First-principles data

compound  space group  system  method  maximum site-projected spin moment [Bohr magnetons]
calcium molybdenum oxide (CaMo2O4)  Imma, no. 74  -  DFT (PBEsol)  1.151
ordered Ga0.25Al0.75As  P3m1, no. 156  neutral Al_As (site 4 of 4), 32-atom host supercell  DFT-LDA  0.000